Calculated properties

r2SCAN+rVV10 run on C12H16N2O3 [P-1] finished: nearest neighbours (H–N) = 1.01 Å, nearest neighbours (C–H) = 1.08 Å, nearest neighbours (C–O) = 1.24 Å, nearest neighbours (C–N) = 1.34 Å, nearest neighbours (C–C) = 1.39 Å, nearest neighbours (O–N) = 1.41 Å
DFT (r2SCAN) run on Sr3Pt2Ge2 (strontium platinum germanide) [Immm] finished: nearest neighbours (Pt–Ge) = 2.46 Å, nearest neighbours (Sr–Ge) = 3.18 Å, nearest neighbours (Sr–Pt) = 3.28 Å
DFT (r2SCAN) run on SrYMgIn intermetallic [P4mm] finished: nearest neighbours (Y–In) = 3.25 Å, nearest neighbours (Y–Mg) = 3.29 Å, nearest neighbours (Sr–In) = 3.53 Å
r2SCAN+rVV10 run on C16H12BrNO5S [P-1] finished: nearest neighbours (C–H) = 1.08 Å, nearest neighbours (C–O) = 1.21 Å, nearest neighbours (C–C) = 1.38 Å, nearest neighbours (C–N) = 1.41 Å, nearest neighbours (O–S) = 1.43 Å, nearest neighbours (C–Br) = 1.90 Å
r2SCAN+U run on Co2P3O10 [C2/c] finished: nearest neighbours (P–O) = 1.50 Å, nearest neighbours (Co–O) = 1.90 Å
r2SCAN+U run on F5NiSb [P-1] finished: nearest neighbours (Ni–F) = 1.97 Å, nearest neighbours (Sb–F) = 1.98 Å
r2SCAN+U+rVV10 run on AgV2Br6 [P-31m] finished: nearest neighbours (V–Br) = 2.58 Å, nearest neighbours (Ag–Br) = 2.85 Å
r2SCAN+U run on CsFeF4 (cesium iron fluoride) [Pmma] finished: nearest neighbours (Fe–F) = 1.88 Å, nearest neighbours (Cs–F) = 3.08 Å